Computed values

With optB86b-vdW, we obtain for a bilayer of GaSe-type Ga2SSe (S-Ga-Ga-Se from the bottom) on PtSe2 in AbC CaaC stacking (sites lettered from the bottom, anions in capitals, strained to a common lattice) (remark: not checked against measurements) an electrostatic potential step Δφ across the slab (vacuum above minus below) of 337.1 mV.

With HSE06 on r²SCAN geometries, we obtain for a Ga atom (bonded to 4 O; 3.62 Å from the defect) at an O vacancy (charge +2; the missing O was bonded to 3 Ga; nearest metals Ga at 1.9 Å, Ga at 1.9 Å, Ga at 2.1 Å, Ga at 3.2 Å and Zn at 3.5 Å) in amorphous gallium zinc oxide with an atomic Ga:Zn ratio of 2:1 (remark: such values missed their lab check; a learned potential made the glass; includes a lasting rearrangement of the glass) a C_Q (e²qQ/h) of ⁷¹Ga of 37.2 MHz.

With HSE06-D3(BJ)//r²SCAN+rVV10 with a CCSD(T) cluster correction, we obtain for the reaction O-H* + O-AlMe(OiPr)* → (O)2Al(OiPr)* + CH4 (later ligand exchange; following O-H* + AlMe2(OiPr) → O-AlMe(OiPr)* + CH4; the grafted Al is bonded to one O and one OH of the surface) on SiO2(101) (α-cristobalite, 4.9 single silanols/nm²) (cell area 1.63 nm²) (remark: not checked against measurements) a reaction energy to the separated products of -0.59 eV, a ΔE_rxn to the adsorbed products, prior to product desorption of -0.75 eV and an energy required to desorb the gaseous product of 0.16 eV.

With PBEsol ΔSCF on r²SCAN+rVV10 geometries, we obtain for an Al atom (bonded to 3 C, and to O of the surface) of intact adsorbed AlEt3 on β-Si3N4(0001) with 6.0 OH and 6.0 NH per nm² (coverage 0.67 per nm²) (remark: not checked against measurements; the surface is metastable, as it has a lower form) a ΔBE(Al 2p3/2) relative to Al bound to 3 C in TEAl vapor of -1.44 eV.

Calculations on PH3 adsorbed on Si-terminated hexagonal MoSi2(10-11) with r²SCAN+rVV10//rev-vdW-DF2 (remark: the same calculation in rev-vdW-DF2 missed its lab check) yield a ΔE_ads (negative for stable adsorption) of -1.13 eV.

Calculations on a shorted capacitor of polar (Pca21) Hf0.5Zr0.5O2 (111) between Ir(111) electrodes (6 cation planes thick, ordered alloy, fcc Ir strained to fit the film, abrupt single-domain model, polarization counted from cubic fluorite, with 1/2 O added and 1/2 H added for each outermost cation at its top interface, polarized away from the top interface) with PBEsol on r²SCAN+rVV10 geometries (remark: the same calculation in HSE06 missed its lab check) yield a Φ_n (P pointing away from the interface) of 2.24 eV, an electron barrier height for polarization directed toward the interface of 2.02 eV, a Φ_p (P pointing away from the interface) of 1.78 eV and a hole barrier height for polarization directed toward the interface of 2.01 eV.

With r²SCAN ΔSCF on r²SCAN+rVV10 geometries, we obtain for a C atom (in C8H23N4Ti; bonded to 3 H and N; one of 6 alike) of reacted Ti(NMe2)4 (split into C8H23N4Ti (on W) and H (on W)) on bare W(110) (coverage 0.88 per nm²) (remark: not checked against measurements; other products may be lower; the hole is probably overscreened in this small cell; a charge-transfer final state, so the main line may lie higher) a core-level C 1s binding-energy shift (relative to C bonded to 3 H and N in gaseous Ti(NMe2)4, a mean over 8 such atoms, after adding the adsorbate-free surface's work function) of 0.54 eV and a final-state (screening) part of the C 1s shift (relative to C bonded to 3 H and N in gaseous Ti(NMe2)4, a mean over 8 such atoms, after adding the adsorbate-free surface's work function) of -1.51 eV.

Calculations on a S–Bi defect pair (S_Si–Bi_Si) in diamond cubic Si (charge 0, spin 1/2, about Cs symmetry, nucleus: Si with 1 S at 2.30 Å and 3 Si at 2.33 to 2.36 Å, 4.0 Å from the atom with the most spin) with hybrid DFT (HSE06) (remark: probably depends on the cell's size; the isotropic part lacks core polarization) yield an isotropic part of the ²⁹Si hyperfine tensor of -17.7 MHz and a ²⁹Si dipolar hyperfine coupling T (A∥ = a_iso + 2T) of -8.19 MHz.

Calculations on the reaction O(g) → O(surface) on initially bare ZrN(100), after adsorbing 28.6 O per nm² (0.84 nm² cell) with RPBE//r²SCAN+rVV10 (remark: not checked against measurements; a rebuilt layer, which a real surface needn't reach; its electronic state is in doubt; the slab may be too thin) yield a mean reaction energy between zero coverage and this coverage of -5.73 eV.

With LAK on r²SCAN geometries, we obtain for an O atom (bonded to 1 In, 1 Ga and 1 Zn; 2.49 Å from the defect) at interstitial H (charge -1; as H on metal; nearest metals In at 1.8 Å, Zn at 2.5 Å, Ga at 2.9 Å, In at 3.1 Å and Ga at 3.1 Å) in amorphous phase of InGaZnO4 (3 K/ps quench) (remark: such values missed their lab check; a learned potential made the glass; usually not the lowest form at this charge; includes a lasting rearrangement of the glass) a ¹⁷O quadrupolar coupling constant C_Q of 4.32 MHz.

With PBEsol + Kubo-Greenwood, we obtain for random substitution of ruthenium by tungsten in Ru [P63/mmc, hexagonal] (mean over directions with stationary atoms, 3.1 defects for every 100 sites of the host lattice) a residual resistivity ρ_0 of 4.5 μΩ-cm and a concentration-normalised residual resistivity of the defects of 1.4 μΩ cm per % of sites.

With rev-vdW-DF2, we obtain for an ordered monolayer of the phosphonic acid C8H19O3P (R-PO(OH)2 → RPO3H* + H*, R = octyl, H* on a surface anion) on pristine GaN(10-10) (remark: not checked against measurements; a small difference, which magnifies errors; at one density or more, protons moved, so the layer isn't quite the equation's product) a reaction energy ΔE_r per molecule inserted into the monolayer (from 2.43 to 3.04 molecules/nm², negative if downhill) of -6.1 eV and a reaction energy ΔE_r per molecule inserted into the monolayer (from 3.04 to 4.06 molecules/nm², negative if downhill) of -2.3 eV.

Calculations on a C atom (bonded to H, 2 C and Ru; one of 3 alike) of intact adsorbed (benzene)(1,3-cyclohexadiene)ruthenium on clean Mo(110) (surface coverage 0.89 nm⁻²) with r²SCAN on r²SCAN+rVV10 geometries (remark: partly dissociated, with a bond stretched by over 18%; a charge-transfer final state, so the main line may lie higher) yield a final-state Bader charge of C, including the core-hole charge of -1.19 e and a Bader electrons gained by the adsorbate upon core-hole creation (overestimates the charge transfer) of 0.89.

Calculations on the silicon nitride wet-etch step in which two HF molecules cleave the Si-N bond of the model cluster Si(NH2)(OH)2-N(SiH3)2 in water (microsolvated by 3 additional H2O, c(preassociated etchant) = 1 mol/L, associative path) with LC-ωPBE-D3(BJ)/SMD//B3LYP-D4 (remark: this method missed its lab check; probably overstates the barrier, as another protonated group would leave first; ωB97M-V's Si-N barriers are far below those from measured etch rates) yield a Gibbs free energy barrier at 25 °C (largest rise from the reactants or any preceding minimum) of 34.6 kJ mol⁻¹ and a log10 of the Eyring rate constant per bond (s⁻¹) at 25 °C and 1 M preassociated etchant of 6.7.

Calculations on diffusion of the pair of substitutional In and a vacancy on Ni sites along the Σ5 (310)[001] symmetric tilt grain boundary in CsCl-type NiAl with DFT (r2SCAN) (remark: not checked against measurements; a lower path may exist) yield a migration energy along [001] of 2.18 eV, a migration barrier along the easiest direction, referenced to bulk of -0.56 eV and a migration barrier in the easiest direction minus the bulk's, plus the segregation energy of -3.23 eV.

With hybrid DFT (HSE06), we obtain for Nb on Hf's site next to S on O's site in monoclinic HfO2 [P21/c] (charge -1, spin 1, on the O site with 3 Hf at a mean 2.08 Å, about C1 symmetry, nucleus: Hf with 7 O at 2.05 to 2.26 Å, 3.31 Å from the atom with the most spin) (remark: hardly checked against measurements for such a metal; the isotropic part lacks core polarization) a ¹⁷⁷Hf isotropic hyperfine parameter a_iso of 4.79 MHz and an axial part (A∥ − A_iso)/2 of the ¹⁷⁷Hf hyperfine tensor of -0.12 MHz.

Calculations on a vacancy–Zn defect pair (V_O–Zn_Al) in α-Al2O3 (charge +2, spin 1/2, about C1 symmetry, nucleus: O with 3 Al at 1.87 to 2.02 Å and 1 Zn at 2.00 Å, with the most spin) with r²SCAN on HSE06 geometries yield a ¹⁷O quadrupole coupling constant of -3.97 MHz and a net unpaired spin inside the atomic Voronoi polyhedron of 0.173 electrons.

With r²SCAN + T-matrix and Boltzmann transport, we obtain for an interstitial P atom in zinc-blende SiC (q = +1, defect density 1×10²⁰ cm⁻³, RTA at 300 K, without phonon-carrier scattering) (remark: this method missed its lab check on dopants that give free carriers; the defect's scattering is probably a little low; may not be converged in the phonon mesh) a phonon frequency f_50 at 50% of the accumulated κ_ph of 1.9 THz and a Λ_ph at 50% cumulative κ_ph of 3700 nm.

Calculations on the sublimation 1/4 Ag4(C6H14PSSe)4(s) → AgC6H14PSSe(g) (C6H14PSSe has SMILES CC(C)P(=S)([Se-])C(C)C) (molecular crystal, sp. gr. P21/c, Z_prim = 4, one ordered configuration of the disordered crystal) with PBE0-D4//rev-vdW-DF2 (remark: the same calculation in rev-vdW-DF2 missed its lab check on differences between like compounds) yield an electronic energy change on sublimation (no vibrational terms) of 220.1 kJ mol⁻¹ and a ΔH_sub(298 K) estimated as ΔE_static − 2RT of 215.2 kJ mol⁻¹.

Calculations on Sn on Ga's site near the interface of amorphous Al2O3 on amorphous InGa3Zn2O8 (1.1 Å into the amorphous InGa3Zn2O8 from interface 1, at a site bonded to 4 O, Fermi level at the VBM of amorphous InGa3Zn2O8, against grey Sn and α-Ga) with hybrid DFT (HSE06) (remark: one site in one model; a hybrid's energy for a metal is a doubtful reference; not checked against measurements) yield a defect formation energy E_f for q = +1 of -1.39 eV.

Calculations on a C atom (in C2H5; bonded to 2 H and C, and to Pd of the surface; one of 2 alike) of reacted AlEt3 (split into C2H5Al (on Pd) and 2 × C2H5 (on Pd)) on clean Pd(111) (surface coverage 0.95 nm⁻²) with RPBE ΔSCF on r²SCAN+rVV10 geometries (remark: not checked against measurements; other products may be lower) yield a core-level C 1s binding-energy shift (relative to C bonded to 2 H, C and Al in gaseous AlEt3, after adding the adsorbate-free surface's work function) of -1.02 eV.

Calculations on a vacancy–Zr defect pair (V_Y–Zr_Y) in bixbyite Y2O3 (charge -1, spin 1/2, on the Y site with 6 O at a mean 2.28 Å and the Y site with 6 O at a mean 2.28 Å, about C1 symmetry, nucleus: O with 4 Y at 2.26 to 2.32 Å, 2.79 Å from the atom with the most spin) with r²SCAN on HSE06 geometries (remark: this charge is never the stable one; in a test radical the isotropic part was over 25% off the all-electron value) yield a ¹⁷O isotropic hyperfine coupling constant of -9.62 MHz and a ¹⁷O dipolar hyperfine coupling T (A∥ = a_iso + 2T) of -9.98 MHz.

Calculations on Ge incorporated on the Zn sublattice in cubic ZnSe (spin magnetic moments of 0 and 1 μB in charge states +2 and +1, respectively) with HSE06 + one-dimensional multiphonon theory (remark: other routes probably dominate; depends on where the coupling is taken; such values missed their lab check badly, and real capture can be far faster) yield a hole trapping cross-section at 300 K, direct multiphonon mechanism, trap charge +1 before capture of 2.8e-22 cm², a hole trapping cross-section at 150 K, direct multiphonon mechanism, trap charge +1 before capture of 3.3e-24 cm², a hole trapping cross-section at 450 K, direct multiphonon mechanism, trap charge +1 before capture of 2.5e-21 cm², a C_p (300 K, direct multiphonon capture, defect charge q = +1 before capture) of 3.4e-15 cm³/s and an apparent activation energy E_σ for hole capture at charge +1, from the cross-section near 300 K of 0.15 eV.

Calculations on a C atom (bonded to O and 2 C; one of 2 alike) of intact adsorbed 2,2,6,6-tetramethyl-3,5-heptanedione (enol) on clean Cu(111) (surface coverage 0.67 nm⁻²) with RPBE ΔSCF on r²SCAN+rVV10 geometries (remark: its lab check passed, but had no case like this) yield an E_B(C 1s) (E_F = 0, calibrated to one experimental line) of 285.69 eV.